Calculated properties

Sb2AlP2As [P3m1] | PBE | ρ_calc: 3.606 g/cc | average nearest-neighbor distance ⟨dNN⟩: 2.541 Å | cell parameter a: 3.875 Å | cell length c: 14.43 Å | avg. NN distance at the Sb site (4 neighbors): 2.968 Å
IrCoCuAl [F-43m] | PBEsol | ρ_calc: 11.59 g/cc | average nearest-neighbor distance ⟨dNN⟩: 2.515 Å | cell parameter a: 5.807 Å | avg. NN distance at the Ir site (8 neighbors): 2.515 Å
InAuN2 [R-3m] | PBEsol | ρ_calc: 11.34 g/cc | average nearest-neighbor distance ⟨dNN⟩: 2.311 Å | cell parameter a: 3.299 Å | cell length c: 15.84 Å | avg. NN distance at the Au site (6 neighbors): 2.305 Å
MgZn5O6 [P3m1] | PBE | ρ_calc: 5.003 g/cc | average nearest-neighbor distance ⟨dNN⟩: 2.000 Å | cell parameter a: 3.291 Å | cell length c: 15.83 Å | avg. NN distance at the Mg site (4 neighbors): 1.988 Å
TiTaGe2 [Cmmm] | PBEsol | ρ_calc: 9.691 g/cc | average nearest-neighbor distance ⟨dNN⟩: 2.594 Å | cell parameter a: 3.595 Å | lattice constant b: 4.698 Å | cell length c: 7.589 Å | avg. NN distance at the Ta site (12 neighbors): 2.889 Å
Co3AlB [Pm-3m] | PBE | ρ_calc: 6.680 g/cc | average nearest-neighbor distance ⟨dNN⟩: 2.038 Å | cell parameter a: 3.764 Å | avg. NN distance at the Co site (2 neighbors): 1.882 Å
Zr2WPtSi4 [Pm] | PBE | ρ_calc: 8.410 g/cc | average nearest-neighbor distance ⟨dNN⟩: 2.530 Å | cell parameter a: 5.264 Å | lattice constant b: 3.733 Å | cell length c: 6.894 Å | conventional unit-cell parameter β: 100.9 °
γ-Si3N4, (001) biaxial strain, ε = -0.5% | PBE | ρ_calc: 3.971 g/cc | average nearest-neighbor distance ⟨dNN⟩: 1.811 Å | d_min(Si–first shell): 1.782 Å | distance from Si to its farthest first-shell neighbor: 1.895 Å | strain along the (001) plane normal: 0.357 % [measured: Si3N4 (cubic spinel, Fd-3m): density 3.93 g/cm³ (approximate, high-pressure phase metastable at ambient pressure)]
zinc-blende SiGe [F-43m] | PBEsol | ρ_calc: 3.898 g/cc | average nearest-neighbor distance ⟨dNN⟩: 2.406 Å | cell parameter a: 5.557 Å | minimum distance from Si to any other atom: 2.406 Å
PtSTe [P-6m2] | PBE+D3(BJ) | ρ_calc: 9.525 g/cc | average nearest-neighbor distance ⟨dNN⟩: 2.595 Å | cell parameter a: 3.593 Å | cell length c: 11.06 Å | avg. NN distance at the Pt site (6 neighbors): 2.595 Å
RuTaTe4 [P2/m] | rev-vdW-DF2 | ρ_calc: 8.371 g/cc | average nearest-neighbor distance ⟨dNN⟩: 2.708 Å | cell parameter a: 6.130 Å | lattice constant b: 3.730 Å | cell length c: 6.877 Å | conventional unit-cell parameter β: 91.45 °
La2LuAl3O9 [Cmmm] | PBE | ρ_calc: 7.017 g/cc | average nearest-neighbor distance ⟨dNN⟩: 2.026 Å | cell parameter a: 5.334 Å | lattice constant b: 15.97 Å | cell length c: 3.766 Å | avg. NN distance at the Lu site (12 neighbors): 2.625 Å
NiAg3 [Pm-3m] | PBE | ρ_calc: 9.905 g/cc | average nearest-neighbor distance ⟨dNN⟩: 2.830 Å | cell parameter a: 4.002 Å | avg. NN distance at the Ni site (12 neighbors): 2.830 Å
Fe5Co2 [C2/m] | PBEsol | ρ_calc: 8.572 g/cc | average nearest-neighbor distance ⟨dNN⟩: 2.419 Å | cell parameter a: 8.859 Å | lattice constant b: 2.797 Å | cell length c: 6.273 Å | conventional unit-cell parameter β: 98.25 °
CaSrZr2O6 [P4/mmm] | r²SCAN | ρ_calc: 4.778 g/cc | average nearest-neighbor distance ⟨dNN⟩: 2.231 Å | cell parameter a: 4.133 Å | cell length c: 8.264 Å | avg. NN distance at the Zr site (6 neighbors): 2.066 Å
ZrNb2CrN4 [Cm] | PBE | ρ_calc: 7.405 g/cc | average nearest-neighbor distance ⟨dNN⟩: 2.158 Å | cell parameter a: 12.40 Å | lattice constant b: 2.986 Å | cell length c: 5.118 Å | conventional unit-cell parameter β: 114.3 °